Computed values

## the reaction CHCHC(C)O* → CCHC(C)O* + H* on Ru(10-15)
RPBE//rev-vdW-DF2 results
barrier height from the adsorbed reactant to the transition state: 0.31 eV

## HF/Cu(111)
RPBE//rev-vdW-DF2 results
remark: the same calculation in rev-vdW-DF2 missed its lab check
adsorption energy ΔE_ads (exothermic negative): -0.02 eV